First-principles data

We ran LDA on CdNi$_{4}$Y in F$\bar{4}$3m, #216 (-1% equibiaxial strain in (001)) and found that its theoretical band gap is 0.00 eV. When Kr in Im$\bar{3}$m, #229 is calculated with HSE06+D3, the theoretical band gap is 8.64 eV. In the lab, Kr (solid, Fm-3m) shows a band gap of 11.7 eV (from Wannier series limit, n=2 and 3 lines, optical exciton series). When CSe$_{2}$ in Pbcn, #60 is calculated with rVV10, the theoretical band gap is 1.68 eV. When SnHf$_{4}$S$_{3}$Se$_{7}$ in P3m1, #156 (-0.8% strain applied along the [1$\bar{1}$00] axis) is calculated with HSE06+D3, the theoretical band gap is 0.88 eV. We ran r2SCAN+D3(BJ) on C14H8N2 in P21 (at 3 GPa) (remark: doubtful: this method may have relaxed the cell to another structure than the given one) and found that its theoretical band gap is 2.35 eV. When BaO$_{6}$ in C2/c, #15 ([001], [010] shear strain component = +2.4%) is calculated with r²SCAN, the theoretical band gap is 0.00 eV. When PtNiRu$_{4}$Ta$_{2}$ in P4/mmm, #123 (same cell size and shape as Ta$_{2}$Ru$_{4}$CoNi) is calculated with TM, the theoretical band gap is 0.00 eV. When Pd$_{3}$Mg in Pmmn, #59 (P = 6 GPa) is calculated with WC, the theoretical band gap is 0.00 eV.